Calculated properties

BaMg₂Ag₄Zn (space group R3̄m) | PBEsol | average DOS within approximately ±0.4 eV of the Fermi level 0.426 states/eV per atom
ordered In₀.₇₅Ga₀.₂₅P (space group Pm3̄m) | HSE06 (remark: doubtful: the k-mesh, or the interpolation on it, may be too coarse) | average DOS within approximately ±0.4 eV of the Fermi level 0.438 states/eV per atom
ZrCd (space group P4/nmm) | MS-B86bl | average DOS within approximately ±0.4 eV of the Fermi level 0.707 states/eV per atom
WMoCu₂Al₈ (space group P312) | PBEsol | average DOS within approximately ±0.4 eV of the Fermi level 0.573 states/eV per atom
HfZrIr₂Sb₂ (space group P4̄2m) | vdW-DF3-opt2 | average DOS within approximately ±0.4 eV of the Fermi level 0.340 states/eV per atom | ΔE_mix vs. P4̄2m HfIrSb and P4̄2m ZrIrSb -5.705 meV per atom
TaPdNiTe₃ (space group P2₁/m) | rVV10 | average DOS within approximately ±0.4 eV of the Fermi level 0.507 states/eV per atom | Hill-averaged shear modulus GH 16.05 GPa | Hill Young's modulus EH 42.17 GPa | VRH Poisson's ratio 0.313
LaNi₂Si₂ (space group P4/nmm), neutral Si-on-Ni antisite (4-fold site), simulation box of 30 atoms | PBEsol | average DOS within approximately ±0.4 eV of the Fermi level 0.529 states/eV per atom
fluorite-type CoSi₂, substitutional Na impurity at the Si site, substitution level 1/16 | r2SCAN+SOC | average DOS within approximately ±0.4 eV of the Fermi level 0.400 states/eV per atom
PdSbF₆ (space group Fm3̄m) | PBEsol | average DOS within approximately ±0.4 eV of the Fermi level 0.372 states/eV per atom
HfIrRh₂ (space group P4/mmm), neutral O interstitial, simulation box of 32 atoms | HISS | average DOS within approximately ±0.4 eV of the Fermi level 0.408 states/eV per atom
La₂CuZn₄Ga₃ (space group C222) | AM05 | average DOS within approximately ±0.4 eV of the Fermi level 0.471 states/eV per atom
Hf₄SiN₃ (space group P6₃/mmc), neutral Hf-site vacancy (6-fold site), simulation box of 48 atoms | PBEsol (remark: doubtful) | average DOS within approximately ±0.4 eV of the Fermi level 0.260 states/eV per atom